{"formula": "tetragonal MoTiLi2O6", "sg": "P4/mmm", "xc": "DFT (PBE)", "lowest optical phonon at the zone centre (negative if imaginary) [cm⁻¹]": -317.3}
{"formula": "monoclinic LuCsS2O8", "sg": "C2/m", "xc": "MACE-MPA-0+D3(BJ) (machine-learned potential)", "lowest optical phonon at the zone centre (negative if imaginary) [cm⁻¹]": -68.48}
{"formula": "cubic BiTlCs2F6", "sg": "Fm-3m", "xc": "DFT-LDA", "lowest optical phonon at the zone centre (negative if imaginary) [cm⁻¹]": -91.35}
{"formula": "hexagonal MoSeTe", "sg": "P-6m2", "case": "-1% (0001) biaxial strain", "xc": "rev-vdW-DF2", "lowest optical phonon at the zone centre (negative if imaginary) [cm⁻¹]": 26.79}